Simulation summary

Compound, Space group, Case, Method, Remark, Total spin moment ms of the cell [μ_B], Largest single-site spin moment (m_max) [μ_B]
β-selenium dioxide, -, "Ir substitutional on Se (site 2 of 2), 1 in 8", rVV10, -, 1, 0.353
rhombohedral O6Ta3W, "R3, #146", "vanadium substitutional on Ta (site 3 of 3), 1 in 12", r2SCAN, doubtful, 0.741, 2.102
cubic ordered Zr0.75Ti0.25O2, "P-43m, #215", "Bi substitutional on Ti, 1 in 4", OFR2, -, 0.999, 0.195
karelianite (vanadium sesquioxide), -, "In substitutional on vanadium, 1 in 16", HSE06, -, 30, 1.694
Tl4SiS4, Cc, "Hg substituting for Tl (site 1 of 4), 1 in 16", r2SCAN+rVV10, -, 1, 0.197
sigma-nickel pyrophosphate, "P21/c, #14", "neutral P vacancy, 44-atom cell", r2SCAN+rVV10, not the ground state, 17, 1.769
rhombohedral As4Ga6InP3, "R3m, #160", "Fe substitutional on Ga (site 1 of 6), 1 in 18", r2SCAN, -, 5, 3.606
InPO4, I41/amd, "Ti substituting for In, 1 in 8", WC, -, 1, 0.918
β-germanium nitride, "P63/m, #176", "Ni substitutional on Ge, 16.7% Ni", LDA, "doubtful: the moment doesn't fit the electron count, so bands are partly filled on this k-mesh", 1.25, 0.595
Co2Cu5Al5, P3m1, "Pt substituting for Co (next to 6 Al and 6 Co), 25% Pt", PBEsol, doubtful: two programs disagree under PBEsol, 0.000, 0.000
MnSb4Se7, C2/m, "As substituting for Se (next to 1 Mn and 3 Sb), 1 in 21", PBEsol, not the ground state, 14, 4.148
AgBC4N4, P-43m, "Cl substituting for C, 1 in 12", rMGGAC, -, 1, 0.644